Computed values

1. Si2Cl6 on the 0.25 ML fcc-O (2×2) precovered Ir(111) surface, molecular adsorbate, areal density 0.98 nm⁻²: vdW-DF2 (remark: not checked against measurements; at best metastable, as a reacted form is lower in r2SCAN+rVV10) E_ads (negative for stable adsorption) -0.65 eV
2. EtOH adsorbed on fluorinated rutile SnO2(110), with 4.7 terminal F and 4.7 bridging F per nm², molecular adsorbate, areal density 0.78 nm⁻²: RPBE-D3//r²SCAN+rVV10 (remark: not checked against measurements; depends on the slab's thickness) E_ads (negative for stable adsorption) -0.52 eV
3. GaEt3 adsorbed on β-Si3N4(0001) with 6.0 OH and 6.0 NH per nm², molecular adsorbate, areal density 0.67 nm⁻²: rev-vdW-DF2//r²SCAN+rVV10 (remark: not checked against measurements; the surface is metastable, as it has a lower form) E_ads (negative for stable adsorption) -0.71 eV
4. SiH2Cl2 adsorbed on Si-terminated C54-TiSi2(111) precovered with 10.3 Cl per nm², 1.36 nm² cell: rev-vdW-DF2 (remark: this method missed its lab check on clean surfaces; the surface itself rearranges; the layer rearranges into a lower form than its reference; an adsorbed state may be short-lived; the layer has a lower arrangement that the search missed; may include a further rebuilding of the surface) adsorption energy (negative values indicate binding) -0.28 eV
5. atomic N adsorbed on amorphous Al2O3 with 7.2 F per nm², surface concentration 0.90E14 cm-2: rev-vdW-DF2//r²SCAN+rVV10 (remark: not checked against measurements; one small patch, and a learned potential made the glass; the surface is metastable, as it has a lower form; a bond of the surface opens) E_ads (negative for stable adsorption) -2.26 eV, adsorption energy referenced to half a gas-phase N2 molecule 2.89 eV
6. AlMe2(OiPr) adsorbed on Si(100)-(2×1), with one H on each dimer atom, coverage 0.85 per nm², intact: rev-vdW-DF2//r²SCAN+rVV10 (remark: not checked against measurements; counts from the monomer, though the vapour can be largely dimers; at best metastable, as a reacted form is lower in r2SCAN+rVV10) E_ads (negative for stable adsorption) -0.53 eV
7. AlMe3 adsorbed on α-cristobalite SiO2(101) with 4.9 Cl per nm², molecular adsorbate, areal density 0.61 nm⁻²: HSE06-D3//r²SCAN+rVV10 (remark: not checked against measurements; counts from the monomer, though the vapour can be largely dimers; at best metastable, as a reacted form is lower in r2SCAN+rVV10) E_ads (negative for stable adsorption) -0.47 eV
8. adsorbed SiHF3 on W(110): rev-vdW-DF2 (remark: this method missed its lab check; some starts fell apart, so it may be short-lived) adsorption energy (negative values indicate binding) -0.22 eV, ΔE_form with HF, SiH4 and H2 gases as the energy reference -4.13 eV
9. EtOH adsorbed on fluorinated monoclinic HfO2(001), with 7.6 bridging F per nm², molecular adsorbate, areal density 0.95 nm⁻²: RPBE-D3//r²SCAN+rVV10 (remark: not checked against measurements; one of several forms of this termination; the surface is metastable, as it has a lower form) E_ads (negative for stable adsorption) -1.26 eV
10. O* on a-Ta2O5, OH density 4.7 nm⁻², surface concentration 0.79E14 cm-2: r²SCAN+rVV10 (remark: not checked against measurements; one small patch, and a learned potential made the glass; the surface is metastable, as it has a lower form; a bond of the surface opens) E_ads (negative for stable adsorption) -2.19 eV, adsorption energy referenced to half a gas-phase O2 molecule 0.64 eV
11. HCOOH adsorbed on Rh(111): RPBE//rev-vdW-DF2 (remark: the same calculation in rev-vdW-DF2 missed its lab check; some starts fell apart, so it may be short-lived) adsorption energy (negative values indicate binding) -0.09 eV, ΔE_form with H2O, CH4 and H2 gases as the energy reference 2.05 eV
12. CF4 adsorbed on Ru(0001), with a full layer of H in fcc hollows, coverage 0.99 per nm², intact: r²SCAN+rVV10 (remark: not checked against measurements) E_ads (negative for stable adsorption) -0.22 eV
13. Cl* on Mo(110): RPBE//rev-vdW-DF2 (remark: the same calculation in rev-vdW-DF2 missed its lab check) adsorption energy (negative values indicate binding) -3.83 eV, formation energy ΔEf with respect to gaseous HCl and H2 -1.63 eV
14. SiBr4 on tetragonal WSi2(112) with Si termination: optB88-vdW//rev-vdW-DF2 (remark: the same calculation in rev-vdW-DF2 missed its lab check) adsorption energy (negative values indicate binding) -0.65 eV, ΔE_form with HBr, SiH4 and H2 gases as the energy reference -3.73 eV
15. CH3F adsorbed on hydroxylated anatase TiO2(001) with 4.7 × 10¹⁴ terminal OH per cm², molecular adsorbate, areal density 0.78 nm⁻²: ωB97M-V//r²SCAN+rVV10 (remark: not checked against measurements; the real surface's reconstruction is left out) E_ads (negative for stable adsorption) -0.37 eV
16. NiCp2 adsorbed on Ni/Si-terminated NiSi(010) (axes b < a < c): r²SCAN+rVV10//rev-vdW-DF2 (remark: the same calculation in rev-vdW-DF2 missed its lab check) adsorption energy (negative values indicate binding) -2.06 eV, formation energy relative to Ni(s), CH4(g) and H2(g) 12.00 eV
17. atomic O adsorbed on bare Au(111), coverage 0.86 per nm²: RPBE (remark: the same calculation in r2SCAN+rVV10 missed its lab check; the real surface's reconstruction is left out) E_ads (negative for stable adsorption) -2.84 eV, adsorption energy referenced to half a gas-phase O2 molecule 0.06 eV
18. H2S on 4H-SiC(000-1) terminated by one H atom per surface C atom, molecular adsorbate, areal density 1.02 nm⁻²: HSE06-D3//r²SCAN+rVV10 (remark: not checked against measurements) E_ads (negative for stable adsorption) -0.22 eV
19. atomic Cl adsorbate on the Mo5Si3(110) surface with Si termination: r²SCAN+rVV10//rev-vdW-DF2 (remark: the same calculation in rev-vdW-DF2 missed its lab check) adsorption energy (negative values indicate binding) -3.95 eV, formation energy ΔEf with respect to gaseous HCl and H2 -1.68 eV
20. HCl adsorbed on Si-terminated PtSi(011) (axes b < a < c): optB88-vdW//rev-vdW-DF2 (remark: the same calculation in rev-vdW-DF2 missed its lab check) adsorption energy (negative values indicate binding) -0.28 eV
21. CF2/hydroxylated m-ZrO2(-111), bridging OH density 4.5 nm⁻², molecular adsorbate, areal density 0.75 nm⁻²: rev-vdW-DF2//r²SCAN+rVV10 (remark: not checked against measurements; at best metastable, as a reacted form is lower in r2SCAN+rVV10) E_ads (negative for stable adsorption) -1.52 eV
22. CO adsorbed on fluorinated bixbyite In2O3(111), with 3.4 bridging F per nm², coverage 0.56 per nm², intact: ωB97M-V//r²SCAN+rVV10 (remark: not checked against measurements; a bond of the surface opens) E_ads (negative for stable adsorption) -0.15 eV
23. B(OiPr)3 adsorbed on bare Cu(111), coverage 0.67 per nm², intact: r²SCAN+rVV10 (remark: this method missed its lab check) E_ads (negative for stable adsorption) -1.07 eV
24. SiH3CH3 adsorbed on Si-terminated IrSi(011) (axes b < a < c) precovered with 3.2 (Cp) per nm², surface cell area 1.57 nm²: rev-vdW-DF2 (remark: this method missed its lab check on clean surfaces) adsorption energy (negative values indicate binding) -0.31 eV
25. SiMe3(OMe) adsorbed on a free monolayer of MoS2, molecular adsorbate, areal density 0.72 nm⁻²: ωB97M-V//r²SCAN+rVV10 (remark: not checked against measurements) E_ads (negative for stable adsorption) -0.53 eV
26. (dimethylamino)silane on clean Al(111), molecular adsorbate, areal density 0.91 nm⁻²: r²SCAN+rVV10 (remark: this method missed its lab check) E_ads (negative for stable adsorption) -0.65 eV
27. surface-bound MoOI4 on (10-11)-oriented hexagonal MoSi2 with silicon termination: rev-vdW-DF2 (remark: this method missed its lab check) adsorption energy (negative values indicate binding) -3.99 eV, formation energy relative to Mo(s), HI(g), H2O(g) and H2(g) -4.96 eV
28. SiH2I2 adsorption complex on hydroxylated wz-ZnO(10-10) (3.0 terminal OH/nm², 3.0 bridging OH/nm², 3.0 H2O/nm²), molecular adsorbate, areal density 0.75 nm⁻²: RPBE-D3//r²SCAN+rVV10 (remark: not checked against measurements; at best metastable, as a reacted form is lower in r2SCAN+rVV10) E_ads (negative for stable adsorption) -1.03 eV
29. SiF3I surface species on a TaSi2(10-12) slab with silicon termination: r²SCAN+rVV10//rev-vdW-DF2 (remark: the same calculation in rev-vdW-DF2 missed its lab check) adsorption energy (negative values indicate binding) -0.37 eV, formation energy relative to HF(g), SiH4(g), HI(g) and H2(g) -5.10 eV
30. HNMe2 adsorbed on bare β-Ga2O3(010), molecular adsorbate, areal density 0.73 nm⁻²: ωB97M-V//r²SCAN+rVV10 (remark: the surface is metastable, as it has a lower form) E_ads (negative for stable adsorption) -2.32 eV
31. AlH(CH3)2 adsorbed on the Al/Ni-terminated (110) surface of NiAl precovered with Al at 12.8 nm⁻², surface cell area 0.94 nm²: r²SCAN+rVV10//rev-vdW-DF2 (remark: the same calculation in rev-vdW-DF2 missed its lab check on clean surfaces) adsorption energy (negative values indicate binding) -1.48 eV, adsorption energy relative to that on the clean surface (positive = destabilized) 0.60 eV
32. cyclo-CH2CH2CH2CH2CH2CH2 adsorption structure on Ni(111): r²SCAN+rVV10//rev-vdW-DF2 (remark: the same calculation in rev-vdW-DF2 missed its lab check) adsorption energy (negative values indicate binding) -0.73 eV, formation energy ΔEf with respect to gaseous CH4 and H2 3.62 eV